## orthorhombic AgCa2 (Pnma)
PET-OMAD-S (machine-learned potential) results
bulk modulus: 25 GPa

## tetragonal NiCo5Cr2 (I4/mmm)
PBEsol results
remark: doubtful
bulk modulus: 230 GPa